Computed values

BaCdPF (P4/nmm) by DFT-r2SCAN => electron mass (in the ab plane) 0.21 m_e, electron mass (along c) 1.5 m_e